gaseous tBuSH⁺, doublet, cation of: tert-butanethiol | ωB97X-D3(BJ) | bond length between C and H 1.100 Å | shortest C–C bond 1.532 Å | longest C–C bond 1.542 Å | bond length between C and S 1.808 Å | bond length between S and H 1.355 Å
gaseous CF2=CFCH=CH2⁺, doublet, cation of: 1,1,2-trifluoro-1,3-butadiene | ωB97X-D3(BJ) | bond length between C and H 1.084 Å | shortest C–C bond 1.366 Å | longest C–C bond 1.405 Å | C-F bond length (min.) 1.274 Å | longest C–F bond length 1.307 Å
gaseous n-C6H14, name: hexane | ωB97X-D3(BJ) | bond length between C and H 1.103 Å | bond length d_C–C 1.528 Å
gaseous 1,3-C4H6⁺, doublet, cation of: 1,3-butadiene | ωB97X-D3(BJ) | bond length between C and H 1.086 Å | shortest C–C bond 1.382 Å | longest C–C bond 1.404 Å